Computed values

GaP:C (F-43m, N_C = 3.9×10²⁰ cm⁻³, 1.56% of Ga sites), periodic charge-neutral doping, pristine r2SCAN lattice constants, SOC not included by DFT-r2SCAN (remark: not checked against measurements) => doping-induced shift of the lowest level of the split conduction band edge -0.047 eV, Bloch spectral weight of the lowest-lying level of the split CB edge 66 %, energy of the second-lowest split conduction-band-edge level in the doped crystal relative to the undoped edge 0.113 eV, spectral weight carried by the second-lowest level arising from the conduction-band-edge splitting 23 %
orthorhombic Pmc2₁ MgZnO<sub>2</sub> with Sb at 1.3×10²¹ cm⁻³ on 6.25% of Zn sites, ordered alloy, neutral dopants (periodic supercell), pristine r2SCAN lattice, site symmetry C<sub>s</sub>, spin-orbit coupling excluded by LAK on r2SCAN geometries (remark: not checked against measurements; another form is close in energy, and other methods may prefer it) => doping-induced shift of the lowest level of the split conduction band edge -2.051 eV, Bloch spectral weight of the lowest-lying level of the split CB edge 18 %, energy of the second-lowest split conduction-band-edge level in the doped crystal relative to the undoped edge 0.347 eV, spectral weight carried by the second-lowest level arising from the conduction-band-edge splitting 76 %
Ge (Fd-3m) doped with 0.781 at.% substitutional Be (3.4×10²⁰ cm⁻³), periodically doped with neutral impurities, r2SCAN cell parameters from before doping, excluding SOC, CB edge read at the L point by LAK on r2SCAN geometries (remark: not checked against measurements) => doping-induced shift of the lowest level of the split conduction band edge 0.035 eV, Bloch spectral weight of the lowest-lying level of the split CB edge 88 %, energy of the second-lowest split conduction-band-edge level in the doped crystal relative to the undoped edge 0.115 eV, spectral weight carried by the second-lowest level arising from the conduction-band-edge splitting 10 %
SrTiO<sub>3</sub> in the cubic Pm-3m structure with 12.5% of the Ti atoms replaced by Ge (2.1×10²¹ cm⁻³), periodic charge-neutral doping, pristine r2SCAN lattice constants, SOC not included by DFT-r2SCAN (remark: not checked against measurements) => doping-induced shift of the lowest level of the split conduction band edge -26.558 eV, Bloch spectral weight of the lowest-lying level of the split CB edge 8 %, energy of the second-lowest split conduction-band-edge level in the doped crystal relative to the undoped edge 0.059 eV, spectral weight carried by the second-lowest level arising from the conduction-band-edge splitting 67 %, energy shift due to doping of the third-lowest-lying level of the split conduction band bottom 0.447 eV, spectral weight of the third-lowest split conduction-band-edge level 22 %
InGaZnO4 (R3m) with Nb on 6.25% of the In sites (7.7×10²⁰ cm⁻³), crystal with Ga and Zn in separate layers, periodic array of neutral dopants, at the undoped r2SCAN lattice, site symmetry 3m, no spin-orbit coupling by LAK on r2SCAN geometries (remark: not checked against measurements; another form is close in energy, and other methods may prefer it) => ΔE on doping (lowest sublevel of the split CB edge, majority spin) 0.003 eV, share of spectral weight held by the lowest level resulting from the splitting of the majority-spin CBM 88 %, doping-induced shift of the second-lowest majority-spin CBM sublevel 0.322 eV, spectral weight of the second-lowest CBM-derived level (majority spin) 11 %
InGaZnO4 (R3m) with Sn on 25% of the Zn sites (3.1×10²¹ cm⁻³), crystal with Ga and Zn in separate layers, periodic array of neutral dopants, at the undoped r2SCAN lattice, site symmetry m, no spin-orbit coupling by LAK on r2SCAN geometries (remark: not checked against measurements; the host is distorted throughout the cell; another form is close in energy, and other methods may prefer it; the conduction band edge is ill-defined) => doping-induced shift of the lowest level of the split conduction band edge -0.874 eV, Bloch spectral weight of the lowest-lying level of the split CB edge 71 %, energy of the second-lowest split conduction-band-edge level in the doped crystal relative to the undoped edge 1.522 eV, spectral weight carried by the second-lowest level arising from the conduction-band-edge splitting 26 %
P63mc 4H-SiC with 6.25% Mn occupancy of the Si sublattice (3.0×10²¹ cm⁻³), ordered array of neutral impurities on quasi-cubic (k) sites, 4 nearest-neighbor C, pure host's r2SCAN lattice, local symmetry 3m, spin-orbit coupling neglected by TASK on r2SCAN geometries (remark: not checked against measurements; another form is close in energy, and other methods may prefer it; the conduction band edge is ill-defined) => ΔE on doping of the lowest split CBM level (minority spin) -0.107 eV, weight of the conduction band minimum (CBM) state in its lowest split level, minority spin 62 %, energy shift on doping of the second-lowest component of the split conduction band minimum in the minority-spin channel 0.022 eV, minority-spin spectral weight of the second-lowest level of the split conduction band edge 15 %
crystalline InAs (F-43m) containing 6.25 N_As impurities per hundred As sites (1.1×10²¹ cm⁻³), ordered neutral dopants, r2SCAN+rVV10 lattice parameters of the pristine host, spin-orbit coupling neglected by HSE06 on r2SCAN geometries (remark: not checked against measurements; the doped cell's gap is inverted; the doped cell is a semimetal) => doping-induced shift of the lowest level of the split conduction band edge -0.508 eV, Bloch spectral weight of the lowest-lying level of the split CB edge 85 %, energy of the second-lowest split conduction-band-edge level in the doped crystal relative to the undoped edge 1.816 eV, spectral weight carried by the second-lowest level arising from the conduction-band-edge splitting 8 %
InP:B (F-43m, N_B = 6.1×10²⁰ cm⁻³, 3.12% of In sites), ordered neutral dopants, r2SCAN+rVV10 lattice parameters of the pristine host, spin-orbit coupling neglected by HSE06 on r2SCAN geometries (remark: not checked against measurements) => doping-induced shift of the lowest level of the split conduction band edge -0.151 eV, Bloch spectral weight of the lowest-lying level of the split CB edge 89 %, energy of the second-lowest split conduction-band-edge level in the doped crystal relative to the undoped edge 0.619 eV, spectral weight carried by the second-lowest level arising from the conduction-band-edge splitting 9 %
SrTiO<sub>3</sub> in the cubic Pm-3m structure with 12.5% of the Ti atoms replaced by Ce (2.1×10²¹ cm⁻³), periodic charge-neutral doping, pristine r2SCAN lattice constants, SOC not included by LAK on r2SCAN geometries (remark: not checked against measurements; forms that distort the whole host were lower) => doping-induced shift of the lowest level of the split conduction band edge 0.069 eV, Bloch spectral weight of the lowest-lying level of the split CB edge 64 %, energy of the second-lowest split conduction-band-edge level in the doped crystal relative to the undoped edge 0.716 eV, spectral weight carried by the second-lowest level arising from the conduction-band-edge splitting 31 %